DFT results

crystal	system	method	remark	¹⁷O isotropic hyperfine coupling constant [MHz]	principal ¹⁷O HFCC (smallest in magnitude) [MHz]	¹⁷O hyperfine principal value (intermediate in magnitude) [MHz]	principal ¹⁷O hyperfine coupling constant of largest magnitude [MHz]
amorphous InGaZnO4	O atom (neighbours Ga at 1.83 Å (which has 4 O), Ga at 1.88 Å (4 O), Zn at 1.97 Å (4 O); 2.42 Å from the defect) at interstitial H (charge 0; as H on metal; nearest metals Zn at 1.7 Å, Zn at 2.7 Å, Zn at 2.8 Å, Ga at 2.9 Å and Zn at 3.0 Å)	r²SCAN	a learned potential made the glass; this form is never the stable one in HSE06	-69.0	-54.0	-54.0	-100
amorphous Ga-Zn oxide (Ga:Zn = 5:1)	O atom (neighbours Ga at 1.97 Å (which has 5 O), Ga at 1.97 Å (5 O), Ga at 2.03 Å (4 O), Zn at 2.14 Å (5 O); 2.9 Å from the defect) at an O vacancy (charge +1; the missing O was bonded to 2 Ga and 2 Zn; nearest metals Ga at 2.0 Å, Ga at 2.1 Å, Zn at 2.5 Å, Zn at 2.7 Å and Ga at 3.1 Å)	LAK on r²SCAN geometries	not checked against measurements; a learned potential made the glass; this form is never the stable one in HSE06	-111	-100	-100	-133